* indium gallium oxide (amorphous, 1 In per 5 Ga), Ga atom (neighbours O at 1.85, 1.86 and 1.97 Å; H at 1.52 Å; nearest metal Ga at 2.99 Å; 1.52 Å from the defect) at interstitial H (charge -1; as H on metal; nearest metals Ga at 1.5 Å, Ga at 2.6 Å, Ga at 2.7 Å, In at 2.8 Å and Ga at 3.1 Å): r2SCAN ΔSCF (remark: not checked against measurements; a learned potential made the glass; usually not the lowest form at this charge; includes a lasting rearrangement of the glass; without the cell's charged background, about 0.2 eV higher per unit of positive charge) Ga 2p BE shift vs. mean Ga BE of the defect-free film -0.38 eV
* gallium zinc oxide (amorphous, 5 Ga per 1 Zn), Ga atom (neighbours O at 1.94, 1.95, 2.06 and 2.12 Å; H at 1.53 Å; nearest metal Ga at 3.06 Å; 1.53 Å from the defect) at an O vacancy holding two H (charge 0; as two H on metals; the missing O was bonded to 3 Ga; nearest metals Ga at 1.9 Å, Ga at 2.1 Å, Ga at 2.6 Å, Ga at 3.0 Å and Ga at 3.4 Å): LAK ΔSCF on r2SCAN geometries (remark: not checked against measurements; a learned potential made the glass) Ga 2p BE shift vs. mean Ga BE of the defect-free film -0.48 eV